DFT results

When Pd3CoPtNi5 [Pm] (+3% biaxial strain in the (001) plane, other dimensions held) is calculated with EAM (force field), the elastic strain energy is 23.88 meV/atom and the average in-plane stress (tensile positive) is 9.422 GPa.

We ran r2SCAN+SOC on ordered Pd4Te0.5S0.5 [P-4] (+3% [110]/[001] shear strain) and found that its density of states within about 0.2 eV of the Fermi energy is 0.460 states/eV per atom.

We ran DFT-HSE06 on the americium chloride AmCl2 [P21/c] and found that its magnetic moment is 2.33 μB per atom.

We ran r2SCAN+D3(BJ) on C4H8CuN2O4 [P21/c] (at 2 GPa) and found that its magnetic moment is 0.05 μB per atom.

When In7NP6 [R3m] is calculated with DFT-PBEsol, the heat of formation is -0.10 eV atom⁻¹.

When intermetallic TiV2Mn [Fm-3m] is calculated with MACE-MPA-0 (machine-learned potential), the lowest zone-center optical phonon frequency (negative if imaginary) is 180.1 1/cm.

When intermetallic MoOs3 [Pmmn] (+1.5% equibiaxial strain in (100)) is calculated with DFT-PBEsol, the density of states within about 0.2 eV of the Fermi energy is 0.758 states/eV per atom, the elastic strain energy is 14.51 meV/atom and the average in-plane stress (tensile positive) is 10.54 GPa.

When intermetallic Co2RuNi2Al5 [P4mm] (under uniaxial strain of -3% in the [001] direction) is calculated with N12, the magnetic moment is 0.02 μB per atom.

We ran DFT-r2SCAN on Be2GeSiAs4 [P1] and found that its relative energy E_rel (reference: I-4 ordering) is 34.52 meV/atom.

When strontium orthosilicate [I4/mmm] is calculated with vdW-DF-C09, the cell volume per atom is 12.0 Å3/atom.

When C12H8AuN5O3 [C2] (+0.75% equibiaxial strain in (001)) is calculated with r2SCAN+D3(BJ), the unit-cell parameter a is 26.37 Å, the b-axis lattice constant is 7.054 Å, the unit-cell parameter c is 3.548 Å, the crystal density is 2.358 g/cm3, the avg. NN distance r_NN is 1.188 Å and the minimum first-shell coordination distance d_min of C is 1.081 Å.

We ran DFT-PBEsol on ordered Mg0.5Cd0.5O [P4/nmm] and found that its lowest zone-center optical phonon frequency (negative if imaginary) is 80.13 1/cm.